Within ωB97X-D3(BJ), the gas-phase oxidative addition Rh(C2H4)(acac) + H2O → RhH(C2H4)(acac)(OH) (acac: acetylacetonate) is found to have an activation entropy at 298 K and 1 bar (from separated reactants, singlet path) of -155.4 J/(mol K) and a zero-point contribution to the activation enthalpy (from separated reactants, singlet path) of 1.5 kJ/mol.
the gas-phase dissociation MeCH=NH → CH3CNH + H (parent molecule: ethanimine) was studied in r2SCAN-D4//ωB97X-D3(BJ) (remark: not checked against measurements), where its bond dissociation energy at 0 K equals 3.84 eV.
gas-phase bond cleavage in CClBr⁻ yielding CCl + Br⁻ was studied in ωB97M-V//ωB97X-D3(BJ) (remark: not checked against measurements), where its dissociation energy at 0 K equals 1.04 eV.
the gas-phase reaction SnEt4 + H2S → SnEt3(SH) + C2H6 was studied in r2SCAN-D4//PBE0-D3(BJ) (remark: not checked against measurements; the barrier from the reactants' complex may be much higher), where its activation enthalpy at 298 K (one step, from separated reactants) equals 110.3 kJ/mol.
the reaction AlCpI* → AlI* + (Cp)* on Al/Sc-terminated Al3Sc(111) was studied in harmonic transition-state theory on rev-vdW-DF2 (remark: this method missed its lab check on barriers), where its log10 of the forward rate constant in s⁻¹ (200 °C) equals 9.2, its log10 of the forward rate constant in s⁻¹ (300 °C) equals 9.6, its log10 of the forward rate constant in s⁻¹ (400 °C) equals 10.0 and its log10 of the backward rate constant in s⁻¹ (300 °C, per site at unit coverages) equals 5.8.
S-substitutional Se in freestanding ML 2H-WS2 was studied in rev-vdW-DF2, where its most stable charge with Fermi level in mid gap equals 0.00 e.
SiI3N(C(CH3)(NCH(CH3)2))(CH(CH3)2)* → iPr-amd* + SiI3* on the Si-terminated CoSi2(111) surface (iPr-amd: N,N'-diisopropylacetamidinate) was studied in harmonic transition-state theory on optB88-vdW//rev-vdW-DF2 (remark: the same calculation in rev-vdW-DF2 missed its lab check on barriers; a lower, chelated state may have been missed), where its log10 of the forward rate constant in s⁻¹ (200 °C) equals -8.8, its log10 of the forward rate constant in s⁻¹ (300 °C) equals -5.1 and its log10 of the forward rate constant in s⁻¹ (400 °C) equals -2.5.
Within PBEsol ΔSCF on r2SCAN+rVV10 geometries, a surface Al atom (bonded to 6 Ni and 4 Al, and to S of the adsorbate; level with the adsorbate-free surface's top heavy atom; one of 2 alike) beside adsorbed atomic S on pristine NiAl(110) (adsorption density 1.08 nm⁻²) (remark: its lab check passed, but had no case like this; its calibration, in a metal, may not carry over) is found to have a core-level Al 2p3/2 binding energy (from the Fermi level, calibrated to one measured line) of 72.81 eV.
The band of the wag of NH2 bonded to Hf and Si (the higher in wavenumber of 2 such; one mode per cell) at the reacting site after the step N-H* + Hf(OMe)4 → N-Hf(OMe)3* + MeOH on β-phase Si3N4 (0001) surface with areal densities of 6.0 NH2/nm² and 6.0 NH/nm² (supercell cross-section 1.5 nm²) was studied in rev-vdW-DF2 (remark: such values missed their lab check in r2SCAN+rVV10; the product may have lower forms), where its harmonic wavenumber equals 871 cm-1.
the insertion MoOF4(g) + SiF2(g) → MoO(SiF3)F3(g) was studied in PW6B95-D3(BJ)//ωB97X-D3(BJ) (remark: the same calculation in ωB97M-V missed its lab check on transition metals' reaction enthalpies), where its reaction enthalpy at 298 K equals -173.0 kJ/mol.
Within r²SCAN, an O atom (bonded to 1 In, 1 Ga and 2 Zn; 3.22 Å from the defect) at an O vacancy (charge 0; the missing O was bonded to 2 In and 1 Ga; nearest metals In at 1.5 Å, In at 2.0 Å, Ga at 2.9 Å, Ga at 3.2 Å and In at 3.2 Å) in amorphous InGaZnO4 of low density (5.53 g/cm³) (remark: such values missed their lab check; a learned potential made the glass) is found to have a quadrupole coupling C_Q of ¹⁷O of -2.82 MHz and a field-gradient asymmetry η of 0.62.
Within ωB97M-V//ωB97X-D3(BJ), the gas-phase dissociative ionization e⁻ + SnMe2(NMe2) → SnMe2⁺ + NMe2 + 2 e⁻ (remark: not checked against measurements) is found to have a thermochemical threshold energy at 0 K of 9.20 eV.
Within ωB97M-V//ωB97X-D3(BJ), the reactant-side complex (gas-phase ligand exchange, AlF3 + AlH(CH3)2 → AlHF2 + Al(CH3)2F) (2S+1 = 1) (remark: not checked against measurements) is found to have an enthalpy at 298 K relative to the separated reactants of -157.4 kJ/mol.
A surface O atom (bonded to 2 H and Zn; donating 2 H bonds to O; 0.6 Å above the adsorbate-free surface's top heavy atom) beside reacted acetylacetone (enol) (split into C5H7O2 (on Zn) and H (on O)) on hydroxyl-covered wurtzite-type ZnO(0001) bearing 5.6 bridge-bonded OH groups per square nanometer (adsorption density 0.92 nm⁻²) was studied in r2SCAN ΔSCF on r2SCAN+rVV10 geometries (remark: the slab has an unscreened polarization field; the slab's own field lowers the top's lines by roughly 0.2 eV against the substrate's; other products may be lower), where its core-level O 1s binding energy (from the vacuum level of the adsorbate-free surface, calibrated to one measured line) equals 536.18 eV, its core-level O 1s binding-energy shift (relative to the substrate's own line) equals 2.91 eV and its initial-state part of the O 1s shift (relative to the substrate's own line) equals 1.11 eV.
the Cl adatom on AlN(0001) with 3/4 of the top-layer Al atoms capped by NH2 and 1/4 by NH3 (1.00/nm² coverage) was studied in r2SCAN+rVV10 (remark: the slab has an unscreened polarization field), where its deformation energy of the surface equals 0.38 eV, its interaction energy of the deformed adsorbate and surface equals -1.73 eV, its nonlocal dispersion term of the adsorption energy equals -0.12 eV, its zero-point energy change on adsorption equals 0.02 eV and its highest harmonic wavenumber of the adsorbate equals 170 cm-1.
Within PBE0-D3(BJ)//ωB97X-D3(BJ), the gas-phase reaction e + CFCl2Br → CFCl2 + Br⁺ + 2e is found to have a thermochemical threshold energy at 0 K of 14.17 eV.